Mg2Ti5N8 (space group C2/m) was studied in DFT-r2SCAN, where its G equals 140 GPa and its Young's modulus E equals 344 GPa.
Within r2SCAN+U, Cr8PaSn8As7O48 (space group Cmm2) is found to have a G of 114 GPa and a Young's modulus E of 290 GPa.
YbB4 (space group P4/mbm) was studied in DFT-r2SCAN, where its G equals 136 GPa and its Young's modulus E equals 320 GPa.
CuMnPO4 (space group Cmcm) was studied in r2SCAN+U, where its G equals 48 GPa and its Young's modulus E equals 129 GPa.
LiGaAl2As2Se2 (space group P-4m2) was studied in r2SCAN+rVV10, where its G equals 29 GPa and its Young's modulus E equals 74 GPa.
Li4HgCdSn2S8 (space group P-4) was studied in r2SCAN+rVV10, where its G equals 16 GPa and its Young's modulus E equals 42 GPa.
Within DFT-r2SCAN, Cs2Zr7Ta2C6Bi4 (space group P-3) is found to have a G of 29 GPa and a Young's modulus E of 71 GPa.
Within DFT-r2SCAN, Cd3BeO4 (space group Pmn21) is found to have a G of 31 GPa and a Young's modulus E of 86 GPa.
Within DFT-r2SCAN, Mg2AlB2 (space group Cmmm) is found to have a G of 81 GPa and a Young's modulus E of 190 GPa.
Ca2PN3 (space group Cmce) was studied in DFT-r2SCAN, where its G equals 77 GPa and its Young's modulus E equals 192 GPa.
spinel Cd2SiO4 was studied in DFT-r2SCAN, where its G equals 59 GPa and its Young's modulus E equals 160 GPa.
Hg5Cd11P32 (space group P1) was studied in r2SCAN+rVV10, where its G equals 28 GPa and its Young's modulus E equals 74 GPa.
Within DFT-r2SCAN, V5W4S (space group Cmcm) is found to have a G of 113 GPa and a Young's modulus E of 295 GPa.
NaMo3O2N2 (space group P21/m) was studied in DFT-PBEsol, where its G equals 135 GPa and its Young's modulus E equals 336 GPa.
Sc2Ga4O9 (space group P-3c1) was studied in DFT-r2SCAN, where its G equals 89 GPa and its Young's modulus E equals 234 GPa.
Within DFT-r2SCAN, Zn2GaPN4 (space group Pc) is found to have a G of 109 GPa and a Young's modulus E of 277 GPa.
BaHf2N3 (space group P63/mmc) was studied in DFT-r2SCAN, where its G equals 115 GPa and its Young's modulus E equals 286 GPa.
Within DFT-r2SCAN, Fe6GaGe (space group Fm-3m) is found to have a G of 70 GPa and a Young's modulus E of 182 GPa.
Within DFT-r2SCAN, ScInTe3 (space group Pnma) is found to have a G of 12 GPa and a Young's modulus E of 30 GPa.
Within r2SCAN+rVV10, rocksalt YSb (space group Fm-3m) is found to have a G of 41 GPa and a Young's modulus E of 102 GPa.
Within r2SCAN+rVV10, Rb4Y2CdHfO8 (space group C2/m) is found to have a G of 51 GPa and a Young's modulus E of 130 GPa.
BaPtZn (space group P63/mmc) was studied in DFT-r2SCAN, where its G equals 22 GPa and its Young's modulus E equals 57 GPa.
Mo3TeS5 (space group Cmc21) was studied in r2SCAN+rVV10, where its G equals 35 GPa and its Young's modulus E equals 86 GPa.
Lu3Y3NiCuGe4 (space group P2/c) was studied in DFT-r2SCAN, where its G equals 47 GPa and its Young's modulus E equals 119 GPa.